Computed values

According to MACE-MPA-0 (machine-learned potential), a silicon-for-aluminum substitution in RuCu3Al4 in P4/mmm, #123 (1-in-16 replacement) has a substitution energy of 0.76 eV.

According to r²SCAN+D3(BJ), an antimony-for-selenium substitution in cubic sodium tetraselenophosphate in I-43m, #217 (1-in-16 replacement) has a substitution energy of 2.38 eV.

According to vdW-DF3-opt2, a silicon-for-aluminum substitution in InAlAs2 in P3m1, #156 (1-in-9 replacement) (remark: doubtful: it includes the strain energy of another functional's geometry) has a substitution energy of 1.66 eV.

According to PBEsol, Cd substituting for Li in RbLiZnO2 in I-4m2 (1 in 5) has a substitution energy of 4.07 eV.

At the SevenNet-0 (machine-learned potential) level, Pd substituting for Cu (site 1 of 2) in kesterite Cu2ZnGeS4 in I-4 (1 in 8) shows a substitution energy of 0.46 eV.

At the PBEsol level, a silver-for-magnesium substitution (site 1 of 2) in MgHgS2 in P1, #1 (1-in-8 replacement) shows a substitution energy of 3.54 eV.

According to BEEF-vdW, a germanium-for-aluminum substitution in Sc3AlO in Pm-3m, #221 (1-in-8 replacement) (remark: doubtful: it includes the strain energy of another functional's geometry) has a substitution energy of -0.17 eV.

At the HSE06 level, a germanium-for-platinum substitution in Pt2In3 in P-3m1, #164 (1-in-12 replacement) (remark: doubtful: it includes the strain energy of another functional's geometry) shows a substitution energy of 3.05 eV.

At the r²SCAN level, a bromine-for-germanium substitution in antifluorite dimagnesium germanide (1-in-16 replacement) shows a substitution energy of 1.76 eV.

At the rVV10 level, a rhodium-for-hafnium substitution in hafnium trisulphide in P2_1/m, #11 (1-in-8 replacement) shows a substitution energy of 5.13 eV.

At the rVV10 level, a gold-for-tantalum substitution in 2Ha-tantalum(IV) selenide (1-in-8 replacement) shows a substitution energy of 2.68 eV.

At the PET-MAD-S 1.6 (machine-learned potential) level, a chlorine-for-sulfur substitution in La2SeS in P4/mmm, #123 (1-in-8 replacement) shows a substitution energy of 1.13 eV.

At the r²SCAN-L level, Au substituting for Mo in Mo2C in P-31m (1 in 18) (remark: doubtful: it includes the strain energy of another functional's geometry) shows a substitution energy of 2.50 eV.

According to HSE06, a cadmium-for-gold substitution in AuSb2S2 in P-1, #2 (1-in-6 replacement) (remark: doubtful: it includes the strain energy of another functional's geometry) has a substitution energy of 0.24 eV.

According to PBEsol, an antimony-for-nitrogen substitution in baddeleyite-type TaNO (1-in-16 replacement) (remark: doubtful: the cell isn't fully relaxed) has a substitution energy of 9.05 eV.

At the HSE06 level, an arsenic-for-tin substitution (next to 2 Ge and 2 Sn) in Si2GeSn in Pmm2, #25 (1-in-8 replacement) shows a substitution energy of 0.08 eV.